DFT results

DFT (r2SCAN) gives Fe2CaO3 in Immm an electronic density of states near the Fermi level (within about 0.4 eV) of 0.284 states/eV per atom, a degree of spin polarisation around EF of -99.99 %, a highest zone-center phonon frequency of the computed cell of 511.1 cm^-1 and a largest single-site spin moment (m_max) of 3.544 Bohr magnetons. optB88-vdW predicts that tantalum(III) nitride (TaN) in P6_3/mmc has an electronic density of states near the Fermi level (within about 0.4 eV) of 0.281 states/eV per atom.